AlHf2NbO8 (No. 82) / PBEsol (remark: without LO-TO splitting) / ω_max(Γ): 797 cm^-1
CaPbZr2O6 (No. 123) / MACE-MPA-0 (machine-learned potential) (remark: without LO-TO splitting) / ω_max(Γ): 774 cm^-1